DFT results

r2SCAN on r2SCAN+rVV10 geometries run on hydroxylated α-Al2O3(0001) (15.3 bridging OH/nm²), O atom (in a molecule with no bond to the surface; bonded to C; one of 2 alike) of intact adsorbed CoCp(CO)2, coverage 0.73 × 10¹⁴ cm⁻² finished: Bader charge of O (ground state) = -1.16 e, Bader charge of O (with the core hole, counting its charge) = -0.69 e, adsorbate's gain of Bader electrons with the core hole (which overstates the charge transfer) = 0.08
r2SCAN run on monoclinic HfO2, Zr-Ba pair (Zr_Hf–Ba_Hf), q = -2 finished: Bader charge of O (one atom 4.3 Å from the defect's centre) = -1.33 e, Bader charge of O (one atom 4.4 Å from the defect's centre) = -1.33 e
r2SCAN run on m-ZrO2, Si-Nb pair (Si_Zr–Nb_Zr), q = +1 finished: Bader charge of O (one atom 1.6 Å from the defect's centre) = -1.23 e, Bader charge of O (one atom 1.7 Å from the defect's centre) = -1.26 e, Bader charge of O (one atom 2.1 Å from the defect's centre) = -1.50 e, Bader charge of O (mean over 2 atoms 2.4 Å from the defect's centre) = -1.50 e, Bader charge of O (one atom 2.7 Å from the defect's centre) = -1.31 e, Bader charge of O (one atom 2.8 Å from the defect's centre) = -1.32 e
r2SCAN run on hexagonal La2O3, H-Si pair (H_i–Si_La), charge 0, atom: O with 1 Si at 1.65 Å and 3 La at 2.67 to 2.75 Å, 1.6 Å from the defect finished: Bader charge of O (ground state) = -1.56 e, change in the Bader charge of O (from the perfect crystal) = -0.20 e